At the HSE06, as a correction to r2SCAN+rVV10 level, the (010) surface of GaVI$_{3}$ (Cmcm, no. 63) (against: Si) shows an ionization energy (HSE06) of 5.38 eV and a HSE06 electron affinity of 2.56 eV.
At the r2SCAN level, La2C2As (Cmmm) shows a modulus of rigidity of 35 GPa and a Young's modulus of elasticity of 90 GPa.